First-principles data

formula	symmetry	system	theory	remark	surface energy [J/m²]
LiY2AlB8	Amm2	(111) surface	PBEsol	-	2.17
ZnGa2SnN4	I-42m	(111) surface	r²SCAN	may be polar	2.15
(101) Ga$_{3}$OBr$_{5}$ surface	P-1	-	r2SCAN+rVV10	-	0.14
(0001) MgHfAuB$_{3}$ surface	P-3m1	-	r²SCAN	-	0.78
(10-10) PbGa$_{2}$Al$_{3}$TaO$_{11}$ surface	P6$_{3}$mc	-	r²SCAN	-	1.46
PbAuF5	C2/c	(010) surface	r2SCAN+rVV10	-	0.26
(03-32) ordered CuMg$_{2.5}$Cd$_{1.5}$I$_{9}$ surface	P321	-	r2SCAN+rVV10	perhaps lowered by a distortion	0.16
(001) Zr$_{6}$Ti$_{2}$Re surface	C2/m	-	r²SCAN	-	1.73
(310) CaNd$_{3}$Te$_{4}$ surface	Pm-3m	-	r²SCAN	perhaps lowered by a distortion	0.55
(0001) AgScS$_{2}$ surface	R-3m	-	r²SCAN	perhaps lowered by a distortion	0.50
(211) vanadium disulfide surface	I-4m2	-	r²SCAN	-	0.33
(S$_{6}$)(As$_{4}$O$_{6}$)	R-3m	(0001)-oriented surface	r2SCAN+rVV10	-	0.14